DFT results

Calculations on one impact of a neutral 50 eV Ar atom on F/Si(100)-(2×1) (two F per dimer, one on each atom) (incident at 55° from the normal, on a line that passes 1.84 Å from F 1.5 Å above the top and 1.23 Å from F 1.5 Å above the top, slab at 0 K, at the moment of the greatest force on the projectile) with r2SCAN+rVV10 on r2SCAN geometries (remark: not checked against measurements; one trajectory, not a mean) yield a potential energy (relative to the slab at rest and the projectile far away) of 12.01 eV.